Calculated properties

With r²SCAN+rVV10, we obtain for Pb4S3Se (R-3m, #166) a computed largest energy gap near the Fermi level of 0.582 eV and a computed HOMO-LUMO energy gap ΔEHL of 0.582 eV.
With evGW0@PBEsol, we obtain for Se_S (next to 1 In, 2 Mg and 1 Sc) in InScMgS4 (Imma, #74) (1 in 16) a computed largest energy gap near the Fermi level of 1.966 eV and a computed HOMO-LUMO energy gap ΔEHL of 1.966 eV.
Calculations on Fe substituting for Ga in TlSe-type InGaTe2 (I4/mcm) (1 in 8) with HSE (remark: doubtful) yield a computed largest energy gap near the Fermi level of 0.723 eV, a computed HOMO-LUMO energy gap ΔEHL of 0.376 eV and a total magnetic moment per cell of 3 μ_B.
With DD-RSH-CAM, we obtain for Si_N (site 6 of 8) in ZnN6 (C2, #5) (1 in 48) a computed largest energy gap near the Fermi level of 4.284 eV, a computed HOMO-LUMO energy gap ΔEHL of 4.284 eV, a total magnetic moment per cell of 1 μ_B and a largest local spin magnetic moment μ_spin of 0.304 μ_B.